Calculated properties

We ran HSE06 on r2SCAN+rVV10 geometries on antipolar o-ZrO₂ (Pbca) with 12.5% Sc cation substitution compensated by 3.12% vacancies on the O sublattice (clamped to the polar phase's (001) plane at -2% biaxial strain, in its own lowest orientation, one quasi-random Zr28Sc4O62 cell) (remark: not checked against measurements; the polar phase is strongly distorted) and found that its highest filled level relative to the polar Pca21 film's (aligned at the anions) is -0.21 eV and its lowest empty level relative to the polar Pca21 film's (aligned at the anions) is -0.23 eV.
When tetragonal (P42/nmc) Hf0.5Zr0.5O2 with Sr on 6.25% of the cation sites and compensating vacancies on 3.12% of the O sites (clamped to the polar phase's (001) plane at +2% biaxial strain, in its own lowest orientation, one quasi-random Hf15Zr15Sr2O62 cell) is calculated with HSE06 on r2SCAN+rVV10 geometries (remark: not checked against measurements; the tetragonal cell is distorted, and is tetragonal only on average), the highest filled level relative to the polar Pca21 film's (aligned at the anions) is -0.08 eV and the lowest empty level relative to the polar Pca21 film's (aligned at the anions) is 0.50 eV.